First-principles data

crystal  system  functional  remark  r_min(Cl–Co) measured from the solute [Å]  r_min(Cl–Ti) measured from the solute [Å]  r_min(Cl–Si) measured from the solute [Å]  QTAIM charge of the Cl solute [e]  magnetic moment of the Cl solute (Hirshfeld) [Bohr magnetons]  Cl solute Voronoi volume [Å³]
Co-site Cl at the commensurate B20 CoSi(001)/TiN(111) heterointerface, Ti-terminated on the TiN side  lowest-energy site, one solute atom per 1.15 nm², 6:15 surface unit cell match, twist angle 0°, TiN strain 1.5% and -2.4%  r2SCAN  an idealized interface, with no sites tried inside the TiN; the host has moments that may be an artifact; the interface was relaxed in a higher electronic state  2.11  2.29  2.56  -0.93  0.01  13.8